Computed values

Task: estimate the r²SCAN result for scandium vanadate in Cmcm, no. 63.
Answer: formation energy -3.16 eV per atom

Q: What does HSE06 give for SrAuCuSi2 in I-4m2, no. 119 (-1.6% axial strain in the [001] direction)?
A: The mean atomic volume is 18.6 Å³ per atom.

Q: What does r²SCAN give for Ca2PdAu in Fm-3m?
A: The unit cell dimension a is 7.117 angstrom, the ρ is 7.068 g/cm^3, the average distance from each atom to its closest neighbor is 3.082 angstrom, the shortest center-to-vertex distance in the Ca coordination polyhedron is 3.082 angstrom and the largest Ca–ligand distance in the first coordination shell is 3.082 angstrom.

Q: What does PET-OMat-S (machine-learned potential) give for BeZn4S3Te2 in R3m, no. 160 (+2% equibiaxial strain in (10-10)) (remark: without LO-TO splitting)?
A: The maximum zone-center phonon frequency (no LO-TO splitting) is 470 cm⁻¹.